First-principles data

With PBE, we obtain for Li4Ag2BiSb (space group P-4m2, no. 115) (remark: doubtful: it includes the strain energy of another functional's geometry) a ΔH_mix relative to Li2AgBi (F-43m) and Li2AgSb (F-43m) of 1.719 meV per atom. Calculations on Li8Ag4Bi3Sb (space group P-43m, no. 215) with AM05 (remark: doubtful: it includes the strain energy of another functional's geometry) yield a ΔH_mix relative to Li2AgBi (F-43m) and Li2AgSb (F-43m) of 1.645 meV per atom.